Computed values

DFT (r2SCAN) predicts that Fe at infinite dilution in AlB2-type MgB₂ (P6/mmm) has a ΔH_sol(Fe on Mg site) of 0.39 eV, a Mg-site substitutional solution enthalpy of Fe at solute saturation of 0.85 eV, a volume change per Fe atom substituting for Mg of -4.9 Å³ and a binding energy between a vacancy and substitutional iron on the magnesium site of -0.08 eV.